Q: What does PBEsol give for rhombohedral Co4Fe in R-3m?
A: The density is 9.156 g/cm³, the mean distance to the nearest neighbour is 2.444 Å, the lattice constant a is 2.462 Å, the lattice constant c is 30.22 Å and the mean distance from the Fe site to its 12 nearest neighbours is 2.478 Å.

Task: estimate the rev-vdW-DF2 result for rhombohedral Hf3ZrS8 in R-3m (+1.2% uniaxial strain along [1-100]).
Answer: hole mass (harmonic mean over directions) 0.753 m_e, energy relative to the unstrained cell 1.232 meV/atom and uniaxial stress, positive in tension 1.542 GPa

Q: What does MACE-MPA-0+D3(BJ) (machine-learned potential) give for InCuS2 in R-3m?
A: The elastic constant C44 is 2.87 GPa and the Poisson's ratio (Hill average) is 0.411.

Q: What does r2SCAN+D3(BJ) give for orthorhombic ZrTaNbMoS8 in Pmm2?
A: The energy of formation is -1.28 eV/atom.

Task: estimate the r2SCAN+rVV10 result for orthorhombic Ti2CoRuGe2 in Pmc2_1.
Answer: volume 14.3 Å³/atom

Task: estimate the PBEsol+DMFT result for orthorhombic Nb3SeS in Cmcm.
Answer: largest lasting moment of a d shell in the paramagnet 0.084 μB, largest instantaneous moment of a d shell 1.709 μB and mass enhancement of the quasiparticles 1.094

Task: estimate the r2SCAN result for orthorhombic Ag2HgPbS2Te2 in Aem2.
Answer: volume 29.8 Å³/atom

Task: estimate the r2SCAN result for rhombohedral PdNi6 in R-3m.
Answer: density 9.598 g/cm³, mean distance to the nearest neighbour 2.458 Å, lattice constant a 2.537 Å, lattice constant c 42.69 Å and mean distance from the Pd site to its 12 nearest neighbours 2.592 Å

Q: What does OFR2 give for tetragonal Ti2Co4InAl in P4/mmm?
A: The net moment is 0.25 μB/atom.

Task: estimate the r2SCAN result for CuCo4 in I4/m.
Answer: density of states within about 0.2 eV of the Fermi level 0.753 states/eV per atom, spin polarisation near the Fermi level -66.47 % and largest spin moment on one atom 1.843 μB

Q: What does N12 give for monoclinic VSnSe4 in C2/m?
A: The density of states within about 0.2 eV of the Fermi level is 0.650 states/eV per atom, the spin polarisation near the Fermi level is 25.00 % and the largest spin moment on one atom is 0.640 μB.

Q: What does HSE06 give for hexagonal Sc3SnO2 in P6_3/mmc?
A: The bulk modulus is 128 GPa.